RPBE predicts that volume diffusion of Ti in BCC Mo (remark: the same calculation in r2SCAN missed its lab check) has an energy of the substitutional Ti above the most stable state of Ti there of 0.00 eV and an energy of the pair of substitutional Ti and a vacancy on Mo sites above the most stable state of Ti there of 2.77 eV.
DFT (PBEsol) gives Ti diffusion in bulk bcc W (remark: the same calculation in r2SCAN missed its lab check) an energy of the substitutional Ti above the most stable state of Ti there of 0.00 eV and an energy of the pair of substitutional Ti and a vacancy on W sites above the most stable state of Ti there of 3.44 eV.